We ran r²SCAN+rVV10 on Sb_1 on Au(111) and found that its minimum adatom–Au distance in the ground-state adsorption geometry is 2.64 Å, its perpendicular height over the clean surface's highest atom, in the most favorable site is 1.93 Å, its Bader charge at the most stable site is 0.53 e, its adatom spin moment magnitude (Hirshfeld) at the preferred adsorption site is 0.00 μB and its energy cost of moving from the fcc to the hcp hollow is 0.161 eV.